We ran DFT-PBE on SnO2 (P6222) and found that its calculated smallest direct gap is 1.968 eV. Experiment gives SnO2 (P42/mnm) a band gap of 3.7 eV (n-type).